formula  case  method  remark  result
Al(CH3)3 adsorbed on Al-terminated RuAl(100) precovered with 5.6 Cl per nm²  1.07 nm² cell  rev-vdW-DF2  the search may have missed a lower arrangement of the layer  shortest Al-Al bond length at the adsorbate/surface interface 2.60 angstrom; d_min(Al–Ru), adsorbate Al to surface Ru 2.74 angstrom; d_min(C–Al), adsorbate C to surface Al 2.14 angstrom; longest Al-C bond length in the adsorbate 2.19 angstrom
Al(C₂H₅)₂ adsorbed on Al/Cu-terminated η2-CuAl(001) (axes b < c < a)  -  rev-vdW-DF2  -  shortest Al-Al bond length at the adsorbate/surface interface 2.61 angstrom; d_min(Al–Cu), adsorbate Al to surface Cu 2.66 angstrom; d_min(C–Al), adsorbate C to surface Al 2.21 angstrom; longest Al-C bond length in the adsorbate 2.19 angstrom; d_C–C of the adsorbed species 1.53 angstrom
Al(CH3CH(CH2)CH3)2(MeCp) adsorbed on Al-terminated D023-ZrAl3(110)  -  rev-vdW-DF2  -  shortest Al-Al bond length at the adsorbate/surface interface 2.83 angstrom; d_min(Al–Zr), adsorbate Al to surface Zr 3.12 angstrom; longest Al-C bond length in the adsorbate 2.14 angstrom; maximum C-C bond length within the adsorbate 1.55 angstrom